Simulation summary

With r2SCAN meta-GGA, we obtain for NiGe2 (space group C2/m) (-1.5% uniaxial strain along [100]) a longest distance from Ni to its first shell of neighbours of 2.628 Å and a mean transverse strain of 0.534 %.
With DFT (PBEsol), we obtain for Ag2CuIn2 (space group I4mm) a formation energy of 0.06 eV/atom.
With DFT (PBEsol), we obtain for ThRhAs (space group F-43m) a shear modulus (Hill average) of 32.39 GPa, a Young's modulus (Hill average) of 89.92 GPa, an elastic constant C11 of 200.4 GPa, an elastic constant C12 of 100.3 GPa and an elastic constant C44 of 24.04 GPa.
Calculations on MnPd2In (space group I4/mmm) with DFT (PBEsol) yield a density of 10.23 g/cm³, a mean distance to the nearest neighbour of 2.763 Å, a lattice constant a of 4.084 Å, a lattice constant c of 7.449 Å and a mean distance from the In site to its 12 nearest neighbours of 2.805 Å.
Calculations on Au2Bi3 (space group P63/mmc) with HSE06 hybrid DFT yield a lowest optical phonon at the zone centre (negative if imaginary) of 27.39 cm⁻¹.
Calculations on TaMoCo6 (space group I4mm) with DFT (PBEsol) yield a reflectance at 589 nm of 68.28 %, a refractive index at 589 nm of 4.445, an extinction coefficient at 589 nm of 5.138, a refractive index at 193 nm of 1.037 and an extinction coefficient at 193 nm of 2.430.
With DFT (PBEsol), we obtain for Ba2ZrS2Te2 (space group I4/mmm) (+3% uniaxial strain along [001]) an energy relative to the unstrained cell of 5.745 meV/atom and a uniaxial stress, positive in tension of 1.946 GPa.
With DFT (PBEsol), we obtain for LiAgPb2Te2F2 (space group P-4m2) a bulk modulus of 54 GPa.
With HSE06 hybrid DFT, we obtain for delafossite ScCuO2 (space group R-3m) (+4.5% biaxial strain in the (11-20) plane, other dimensions held) a mean distance to the nearest neighbour of 1.980 Å, a shortest distance from O to its first shell of neighbours of 1.918 Å and a longest distance from O to its first shell of neighbours of 1.918 Å.
With PET-OMAD-S (machine-learned potential), we obtain for ZrSiC2 (space group P63mc) a formation energy of 0.01 eV/atom.
With rev-vdW-DF2, we obtain for TiAsSe4 (space group P2/m) (remark: doubtful: the k-mesh, or the interpolation on it, may be too coarse) a density of states within about 0.2 eV of the Fermi level of 0.463 states/eV per atom.
Calculations on Hf2Cu2GeSiAs2 (space group P-4m2) with PET-OMat-S (machine-learned potential) yield a formation energy of -0.50 eV/atom.